Q: What does ωB97M-V/SMD//B3LYP-D4 give for the aqueous oxidation of the Si-H bond of SiH-H on an edge of a ten-atom cage cut from silicon and capped with H, as on a (100) face (a cluster model of silicon) by H2SO5 (concerted oxidation pathway, 3 extra explicit waters, 1 mol L⁻¹ pre-associated etchant) (remark: this method missed its lab check)?
A: The electronic energy of the pre-reaction complex with respect to the separated reactants is -24.4 kJ mol⁻¹ and the E_elec(PC) rel. to isolated reactants is -466.9 kJ mol⁻¹.

Task: estimate the ωB97M-V/SMD//B3LYP-D4 result for Si-Br scission by OH⁻ (aq., Si(SiH3)3-Br cluster for post-halogen-etch Si) (1 additional explicit water molecule(s), etchant 1 mol/L, direct mechanism without adduct) (remark: this method missed its lab check; with so few waters the separated reactants lie too high, so the etchant seems too reactive).
Answer: electronic energy of the pre-reaction complex with respect to the separated reactants -19.1 kJ mol⁻¹ and E_elec(PC) rel. to isolated reactants -165.8 kJ mol⁻¹

Task: estimate the ωB97M-V/SMD//B3LYP-D4 result for the aqueous cleavage of the Si-O bond of Si(OSiH3)(OH)2-OSiH3 (a cluster model of SiO2) by OH⁻ (2 further explicit waters, etchant at 1 mol/L, associative path) (remark: this method missed its lab check).
Answer: electronic energy of the pre-reaction complex with respect to the separated reactants -93.4 kJ mol⁻¹, E_elec rel. to isolated reactants (TS1, Si-O formation/H transfer) -45.0 kJ mol⁻¹, relative electronic energy of the adduct intermediate (separated reactants set to zero) -92.4 kJ mol⁻¹, electronic energy of the second transition state (Si–O bond breaking) with respect to the isolated reactants -57.8 kJ mol⁻¹ and E_elec(PC) rel. to isolated reactants -95.3 kJ mol⁻¹

Task: estimate the ωB97M-V/SMD//B3LYP-D4 result for the Si(OSiH3)2(SiH3)-H cluster (model of silicon's native oxide) with its Si-H bond oxidized by H2O2 and NH3 in aqueous solution (multi-step oxidation pathway, 3 extra explicit waters, 1 mol L⁻¹ pre-associated etchant) (remark: this method missed its lab check).
Answer: electronic energy of the pre-reaction complex with respect to the separated reactants -30.9 kJ mol⁻¹, E_elec rel. to isolated reactants (TS1, Si-O formation/H transfer) -18.3 kJ mol⁻¹, relative electronic energy of the adduct intermediate (separated reactants set to zero) -53.0 kJ mol⁻¹ and E_elec(PC) rel. to isolated reactants -507.5 kJ mol⁻¹

Q: What does ωB97M-V/SMD//B3LYP-D4 give for the aqueous cleavage of the Zr-O bond of Zr(OH)3-OZr(OH)3 (a cluster model of ZrO2) by water (6 further explicit waters, in pure water, hydrolysis) (remark: this method missed its lab check; includes the metal's uptake of water; the metal may hold too few waters; forms with a further bridge, which can be much lower, were left out)?
A: The electronic energy of the pre-reaction complex with respect to the separated reactants is -168.2 kJ mol⁻¹, the transition-state electronic energy for Zr–O bond cleavage relative to separated reactants is -122.5 kJ mol⁻¹ and the E_elec(PC) rel. to isolated reactants is -139.0 kJ mol⁻¹.

Q: What does ωB97M-V/SMD//B3LYP-D4 give for Ge–O bond cleavage in Ge(OH)-OGeOH (a cluster model of GeO) by H2O2 in aqueous solution with the reagent's O–O bond left intact (plus 3 explicit H2O, etchant conc. 1 M, proceeding associatively) (remark: this method missed its lab check)?
A: The electronic energy of the pre-reaction complex with respect to the separated reactants is -31.4 kJ mol⁻¹, the relative electronic energy of the first intermediate (adduct, separated reactants = 0) is -69.6 kJ mol⁻¹, the Eel(TS2, 3 H transfers) − Eel(separated reactants) is -19.6 kJ mol⁻¹, the electronic energy of the addition intermediate Int2 relative to the separated-reactant asymptote is -58.9 kJ mol⁻¹ and the E_elec(PC) rel. to isolated reactants is -53.2 kJ mol⁻¹.

Q: What does ωB97M-V/SMD//B3LYP-D4 give for the aqueous cleavage of the Mo-O bond of MoO2(OH)-OMoO2OH (a cluster model of MoO3) by F⁻ (1 further explicit water, etchant at 1 mol/L, a path on which the metal first binds the new group) (remark: this method missed its lab check; includes the metal's uptake of water; the metal may hold too few waters; with so few waters the separated reactants lie too high, so the etchant seems too reactive; forms with a further bridge, which can be much lower, were left out)?
A: The electronic energy of the pre-reaction complex with respect to the separated reactants is -106.4 kJ mol⁻¹, the E_elec rel. to isolated reactants (TS1, Mo-F formation/H transfer) is -98.9 kJ mol⁻¹, the ΔEel of the intermediate vs. separated reactants (scissile bond intact, new non-aqua ligand on the metal) is -146.2 kJ mol⁻¹, the ΔEel(TS2, Mo–O cleavage + 2 H transfers) vs. separated reactants is -90.0 kJ mol⁻¹ and the E_elec(PC) rel. to isolated reactants is -110.6 kJ mol⁻¹.

Q: What does ωB97M-V/SMD//B3LYP-D4 give for the aqueous reaction between the NH2O⁻ anion and SiF3-H that breaks the Si–H bond (plus 3 explicit H2O, etchant conc. 1 M, proceeding associatively) (remark: this method missed its lab check)?
A: The electronic energy of the pre-reaction complex with respect to the separated reactants is -9.7 kJ mol⁻¹, the relative electronic energy of the first intermediate (adduct, separated reactants = 0) is -136.6 kJ mol⁻¹, the electronic energy at the second saddle point (forming Si···O bond) with the separated reactants taken as zero is -116.0 kJ mol⁻¹, the electronic energy of the addition intermediate Int2 relative to the separated-reactant asymptote is -124.5 kJ mol⁻¹, the electronic energy of the hydrogen-transfer transition state (TS3) referenced to the infinitely separated reactants is -115.9 kJ mol⁻¹ and the Eel(INT3, adduct) − Eel(separated reactants) is -145.6 kJ mol⁻¹.

Task: estimate the ωB97M-V/SMD//B3LYP-D4 result for water-induced Sc–O bond scission in aqueous ScCl2(H2O)-OSc(OH)2(H2O) (a molecular model of Sc2O3) (+3 explicit H2O, pure H2O, hydrolysis) (remark: this method missed its lab check; includes the metal's uptake of water; the metal may hold too few waters; forms with a further bridge, which can be much lower, were left out).
Answer: electronic energy of the pre-reaction complex with respect to the separated reactants -168.9 kJ mol⁻¹, transition-state electronic energy for Sc–O bond cleavage relative to separated reactants -115.3 kJ mol⁻¹ and E_elec(PC) rel. to isolated reactants -127.5 kJ mol⁻¹